{"formula": "cubic gallium mononitride", "xc": "PBE0", "calculated band gap [eV]": 3.58, "experiment": "band gap 3.3 eV (zincblende, 0 K)"}
{"formula": "tin(II) oxide (SnO)", "case": "nanosheet", "xc": "LDA", "calculated band gap [eV]": 2.47}